Calculated properties

Crystal, System, Theory, Remark, Result
free-standing θ-Al₂O₃(2̄01) slab (C2/m) with 6 cation layers, "2×1 slab with HF adsorbed on both sides, 2 per 41 Å² on each, indexed to a 11.8 × 2.9 × 5.6 Å cell", r²SCAN+rVV10, not checked against measurements, ⟨d_M–OH⟩ for surface μ_2-OH 1.92 Å; average q_Bader of surface OH bound to 2 cations -0.84 e; ⟨d_M–OH⟩ for surface μ_3-OH 1.97 Å; average q_Bader of surface OH bound to 3 cations -0.85 e
a free-standing (001) film of 6 cation layers cut from α-PbO2-type (Pbcn) SnO2, "indexed on a 4.7 × 5.7 × 5.2 Å cell, 2×1 cell, with 3 HF taken up on each face per 54 Å² cell", r²SCAN+rVV10, not checked against measurements, ⟨d_M–OH⟩ for surface μ_2-OH 2.09 Å; average q_Bader of surface OH bound to 2 cations -0.59 e
isolated slab with 6 metal-atom layers built from bulk P21/c Hf₀.₅Zr₀.₅O₂ in the (1̄11) orientation, "Hf and Zr on alternating planes, each surface covered with 2 H₂O per 44 Å² cell", r²SCAN+rVV10, not checked against measurements; sensitive to the arrangement of H, mean d(cation–OH) for OH bonded to 2 cations on the face with lower E_vac 2.20 Å; ⟨q_Bader⟩ for OH coordinated by 2 cations on the lower-E_vac surface -0.70 e; mean d(cation–H₂O) for H₂O bonded to 1 cation on the face with lower E_vac 2.27 Å; ⟨q_Bader⟩ for H₂O coordinated by 1 cation on the lower-E_vac surface 0.02 e
Pbcn ZrO₂ (010) slab in vacuum (6 cation layers), "indexed with a = 5.0 Å, b = 5.6 Å, c = 5.2 Å, coverage of 1 H₂O per 26 Å² on each surface", r²SCAN+rVV10, not checked against measurements; the Pbcn crystal isn't quite a minimum; it may have no barrier to the lower form; only metastable, ⟨d_M–OH⟩ for surface μ_2-OH 2.15 Å; average q_Bader of surface OH bound to 2 cations -0.68 e